Simulation summary

reaction AlH2(Me-amd)* → AlH(Me-amd)* + H* on Al-terminated Ni2Al3(10-11), Me-amd: N,N'-dimethylacetamidinate by rev-vdW-DF2 -> breaking Al-H bond distance at the TS 2.31 Å, modulus of the imaginary harmonic frequency of the transition structure on a rigid slab 559 1/cm, ZPVE correction to the forward barrier height -0.09 eV